First-principles data

Calculations on NbPt₃ (100) (space group Pmmn) (4.6 Å thick) with PBEsol yield a work function of 5.34 eV.